{"formula": "interfacial Pt in the Ru(0001)/β-Si3N4(0001) coincidence-lattice supercell", "case": "one solute atom per 1.58 nm², matched at 25:3 surface cells, rotated by 30°, Si3N4 strained by 2.6% and 2.6%", "xc": "r2SCAN", "remark": "not checked against measurements; an idealized interface, with no sites tried inside the Si3N4; the fracture surfaces are metastable", "free-surface segregation energy in ruthenium, solute on the Ru fracture surface, referenced to a bulk substitutional site (negative if bound) [eV]": -0.76}